Pb₂SSe (No. 166), under biaxial strain of +1.5% in the (0001) plane by DFT-PBEsol → E_strained − E_unstrained 2.802 meV atom⁻¹, average in-plane stress (tensile positive) 1.130 GPa
MgO₈W₂Zn (No. 3), uniaxially strained by +1% along [001] by PET-OMAD-S (machine-learned potential) → volume 11.0 Å³/atom